DFT results

Within DD-PBE0 on HSE06 geometries, hafnium-site tungsten paired with an oxygen monovacancy (WHf–VO) in ordered Hf0.5Zr0.5O2 [Pc, monoclinic] (polar orthorhombic phase, Hf and Zr in alternate (001) planes, charge +1, spin 1/2, on the O site with 2 Hf and 2 Zr at a mean 2.19 Å, about C1 symmetry, nucleus: Zr with 6 O at 2.06 to 2.23 Å, 3.41 Å from the atom with the most spin) (remark: not checked against measurements) is found to have a quadrupole interaction constant eQV_zz/h for zirconium-91 of -49.5 MHz. Yttrium-site zirconium (ZrY) in cubic yttria (charge 0, spin 1/2, on the Y site with 6 O at a mean 2.28 Å, about C3 symmetry, nucleus: Zr with 6 O at 2.17 to 2.25 Å, part of the defect and with the most spin) was studied in r²SCAN on HSE06 geometries (remark: not checked against measurements), where its quadrupole interaction constant eQV_zz/h for zirconium-91 equals -30.1 MHz. Zirconium-site iridium (IrZr) in monoclinic zirconium dioxide (charge +1, spin 1, about C1 symmetry, nucleus: Zr with 7 O at 2.04 to 2.39 Å, 3.37 Å from the atom with the most spin) was studied in r²SCAN on HSE06 geometries (remark: not checked against measurements; the ground state is unsure), where its quadrupole interaction constant eQV_zz/h for zirconium-91 equals -28.4 MHz. Within r²SCAN on HSE06 geometries, Zr on Hf's site next to interstitial N in monoclinic HfO2 [P21/c] (charge 0, spin 1/2, about C1 symmetry, nucleus: Zr with 7 O at 2.05 to 2.32 Å and 1 N at 2.73 Å, part of the defect, 2.73 Å from the atom with the most spin) (remark: this charge is never the stable one) is found to have a quadrupole interaction constant eQV_zz/h for zirconium-91 of -40.3 MHz and a Voronoi spin population of the atom of 0.005 electrons. Within DD-PBE0 on HSE06 geometries, silicon-site zirconium paired with a potassium interstitial (Zr_Si–K_i) in quartz (silica) [P3221, trigonal] (charge 0, spin 1/2, about C1 symmetry, nucleus: Zr with 4 O at 1.98 to 2.03 Å, part of the defect and with the most spin) (remark: not checked against measurements; this charge is never the stable one) is found to have a quadrupole interaction constant eQV_zz/h for zirconium-91 of -68.4 MHz. N on O's site in ZrSiO4 [I41/amd] (charge +2, spin 1/2, about C1 symmetry, nucleus: Zr with 7 O at 2.02 to 2.45 Å and 1 N at 2.21 Å, 2.21 Å from the atom with the most spin) was studied in r²SCAN on HSE06 geometries (remark: a lower, rearranged state exists), where its quadrupole interaction constant eQV_zz/h for zirconium-91 equals -28.2 MHz and its Voronoi spin population of the atom equals -0.009 electrons. Within hybrid DFT (HSE06), oxygen-site nitrogen paired with lanthanum-site zirconium (NO–ZrLa) in hexagonal lanthana [P-3m1, trigonal] (charge +3, spin 1/2, on the O site with 4 La at a mean 2.39 Å, about C1 symmetry, nucleus: Zr with 5 O at 2.08 to 2.17 Å and 1 N at 2.25 Å, part of the defect, 2.25 Å from the atom with the most spin) is found to have a quadrupole interaction constant eQV_zz/h for zirconium-91 of -35.5 MHz, an electric field gradient asymmetry parameter of 0.79, a Voronoi spin population of the atom of -0.002 electrons, a PAW-sphere s spin population of the atom of -0.001 electrons and a d-projected spin magnetization within the atom's PAW sphere of -0.004 electrons.